r2SCAN gives LiYFe2Te4 [P2/m, no. 10] a volumetric mass density of 5.84 g/cc and an E_coh of 3.70 eV atom⁻¹.
r2SCAN gives ZnGa2O2 [P-1, no. 2] a volumetric mass density of 5.49 g/cc, an energy relative to the most stable decomposition products of 34 meV per atom, an E_coh of 3.95 eV atom⁻¹ and a DOS at E_F of 0.05 per eV per atom.
r2SCAN predicts that Y2RhSb [Pnma] has a volumetric mass density of 6.54 g/cc, an energy relative to the most stable decomposition products of 120 meV per atom, an E_coh of 5.07 eV atom⁻¹ and a DOS at E_F of 0.46 per eV per atom.
r2SCAN+U gives V2MoO5 [P-1, no. 2] a volumetric mass density of 5.28 g/cc and an energy relative to the most stable decomposition products of 9 meV per atom.